Calculated properties

formula; space group; case; functional; remark; result
α-cristobalite SiO2(101) surface with 4.9 single silanol groups per nm²; -; "surface O atom (bonded to Si, and to Ru of the adsorbate; 0.3 Å below the adsorbate-free surface's top heavy atom) beside the adsorbed product of the step O-H* + Ru(EtCp)(dmpd) → O-Ru(dmpd)* + EtCpH (dmpd = 2,4-dimethylpentadienyl), coverage 0.61 per nm²"; PBEsol ΔSCF on r²SCAN+rVV10 geometries; "its lab check passed, but had no case like this; the product may have lower forms"; "O 1s XPS binding energy referred to the vacuum level of the surface before adsorption and calibrated to a single measured peak 535.86 eV; O 1s binding energy shift relative to the substrate peak -2.08 eV"
isolated system of one neutral phosphorus atom and one neutral antimony atom; -; lowest electronic state found, head-on collision, by centre-of-mass energy; scalar-relativistic MP2; not checked against measurements; distance of closest approach at 1000 eV 0.566 angstrom
ZnGaInO4; P2/m; interstitial F atom (F(i)), with its cations ordered, net spin 3 μB at charge +2 and 2 μB at charge +1, in a metastable form at charge +1; HSE06; "the same atoms are lower as another defect; such energies were too low in their lab check"; "vertical transition energy for radiative electron capture, initial charge state +2 1.66 eV; E_opt (vertical), hole photoionization to the valence band from charge +2 1.36 eV"
elementary step NH3(ads) + F(ads) → NH2(ads) + HF(ads) on θ-CuAl2(001) with Al termination; -; -; rev-vdW-DF2; this method missed its lab check; ΔE‡ from the separately adsorbed reactants 1.63 eV